Crystal & Case & Functional & Remark & Result \\
\hline
PF3-precovered Rh(111) (3.0 PF3 per nm²) with adsorbed N2H4 & 1.01 nm² cell & rev-vdW-DF2 & - & q_ads (Bader) 0.34 e; ΔΦ_ads -0.93 eV; highest unscaled harmonic adsorbate frequency ω_max 3391 1/cm \\
SiIOH* on tetragonal MoSi2(110) (Mo/Si termination) & - & rev-vdW-DF2 & some starts fell apart, so it may be short-lived & q_ads (Bader) -0.25 e; work function change upon adsorption at one adsorbate per 1.25 nm² 0.11 eV; highest unscaled harmonic adsorbate frequency ω_max 3689 1/cm \\